- non-crystalline 70.6SiO2–14.1Al2O3–11.8TiO2–3.5La2O3 (mol%): r2SCAN (remark: a learned potential made the glass) formation energy -3.025 eV/atom
- non-crystalline 78.8ZrO2–21.2Nb2O5 (mol%): r2SCAN with HSE06's shift (remark: a learned potential made the glass) calculated Tauc gap 4.44 eV, refractive index at 633 nm 2.168
- non-crystalline 54.2In2O3–15.3Ga2O3–30.5GeO2 (mol%): r2SCAN+rVV10 (remark: a learned potential made the glass) density 6.255 g/cm³, Young's modulus 108 GPa, mean coordination of the cations 5.33, mean bond length 2.068 Å, formation energy -1.82 eV/atom
- non-crystalline 77SnO2–23ZnO (mol%): r2SCAN+rVV10 (remark: a learned potential made the glass) density 6.410 g/cm³, Young's modulus 121 GPa, mean coordination of the cations 5.56, mean bond length 2.058 Å, formation energy -1.71 eV/atom
- non-crystalline 83.5In2O3–16.5SnO2 (mol%): r2SCAN (remark: a learned potential made the glass) static dielectric constant 15.5
- non-crystalline 37.9Nb2O5–40SiO2–22.1TiO2 (mol%): r2SCAN with HSE06's shift (remark: a learned potential made the glass) calculated Tauc gap 4.27 eV, refractive index at 633 nm 1.981
- non-crystalline 95Ta2O5–5Y2O3 (mol%): r2SCAN with HSE06's shift (remark: a learned potential made the glass) calculated Tauc gap 4.69 eV, refractive index at 633 nm 2.124
- non-crystalline 62.5TiO2–25Nb2O5–12.5WO3 (mol%): r2SCAN (remark: a learned potential made the glass) static dielectric constant 27.8
- non-crystalline As27Ge19Te44.3Se9.7: r2SCAN+D3 (remark: a learned potential made the glass) formation energy 0.0452 eV/atom
- non-crystalline 69.2HfO2–20.9TiO2–9.9Al2O3 (mol%): r2SCAN+rVV10 (remark: a learned potential made the glass) density 7.642 g/cm³, Young's modulus 138 GPa, mean coordination of the cations 6.01, mean bond length 2.038 Å, formation energy -3.57 eV/atom
- non-crystalline SiO0.781N0.813: r2SCAN with HSE06's shift (remark: a learned potential made the glass) calculated Tauc gap 4.71 eV, refractive index at 633 nm 1.785
- non-crystalline 54HfO2–31TiO2–14.9Al2O3 (mol%): r2SCAN with HSE06's shift (remark: a learned potential made the glass) calculated Tauc gap 4.44 eV, refractive index at 633 nm 2.093
- amorphous La39Sc39Hf22 oxide: r2SCAN+rVV10 (remark: a learned potential made the glass) density 6.139 g/cm³, Young's modulus 106 GPa, mean coordination of the cations 6.20, mean bond length 2.259 Å, formation energy -3.77 eV/atom
- amorphous Zr61Hf23Al16 oxynitride with 35% N: r2SCAN (remark: a learned potential made the glass) static dielectric constant 24.8
- amorphous H46C38Si16 at 1.887 g/cm³: r2SCAN (remark: a learned potential made the glass) static dielectric constant 5.10
- non-crystalline Hf0.5Si0.5O0.8N0.8: r2SCAN (remark: a learned potential made the glass) static dielectric constant 14.5
- non-crystalline 43.9Nb2O5–56.1ZrO2 (mol%): r2SCAN with HSE06's shift (remark: a learned potential made the glass) calculated Tauc gap 4.24 eV, refractive index at 633 nm 2.209
- amorphous Si56La30Mg8K6 oxide: r2SCAN+rVV10 (remark: a learned potential made the glass) density 3.814 g/cm³, Young's modulus 70.6 GPa, mean coordination of the cations 5.19, mean bond length 2.129 Å, formation energy -3.22 eV/atom
- non-crystalline Ge38S38Te24: r2SCAN (remark: a learned potential made the glass) static dielectric constant 12.3
- non-crystalline 79.5ZnO–20.5Ga2O3 (mol%): r2SCAN (remark: a learned potential made the glass) static dielectric constant 11.8
- non-crystalline As39Sb6Se55: r2SCAN+D3 (remark: a learned potential made the glass) formation energy -0.0401 eV/atom
- non-crystalline 44.8Al2O3–40CaO–15.2B2O3 (mol%): r2SCAN (remark: a learned potential made the glass) static dielectric constant 8.19
- amorphous Al51Lu41Zr8 oxynitride with 50% N: r2SCAN with HSE06's shift (remark: a learned potential made the glass) calculated Tauc gap 3.66 eV, refractive index at 633 nm 2.125
- non-crystalline 41.8Al2O3–41.1TiO2–17HfO2 (mol%): r2SCAN with HSE06's shift (remark: a learned potential made the glass) calculated Tauc gap 4.29 eV, refractive index at 633 nm 1.959
- amorphous Si75H25 at 1.947 g/cm³: r2SCAN (remark: a learned potential made the glass) static dielectric constant 10.8
- non-crystalline Hf0.72Si0.19Zr0.09O0.8N0.8: r2SCAN (remark: a learned potential made the glass) static dielectric constant 21.4
- non-crystalline In12Ge11Te77: r2SCAN with HSE06's shift (remark: a learned potential made the glass; this method failed a lab check: Tauc gap, between like materials) calculated Tauc gap 0.638 eV
- non-crystalline 23.8La2O3–41.3HfO2–17.5Ta2O5–17.5Y2O3 (mol%): r2SCAN with HSE06's shift (remark: a learned potential made the glass) calculated Tauc gap 5.14 eV, refractive index at 633 nm 2.055
- non-crystalline 57.5La2O3–42.5HfO2 (mol%): r2SCAN with HSE06's shift (remark: a learned potential made the glass) calculated Tauc gap 5.10 eV, refractive index at 633 nm 2.069
- non-crystalline Sb36As19Ge14Se31: r2SCAN with HSE06's shift (remark: a learned potential made the glass) refractive index at 1550 nm 4.486
- non-crystalline 49.3Al2O3–50.7SiO2 (mol%): r2SCAN (remark: a learned potential made the glass) calculated gap with tail states 4.44 eV
- non-crystalline Ge36Te35Se29: r2SCAN+rVV10 (remark: a learned potential made the glass) density 4.921 g/cm³, Young's modulus 22.0 GPa, mean coordination 2.71, mean bond length 2.534 Å, formation energy -0.0528 eV/atom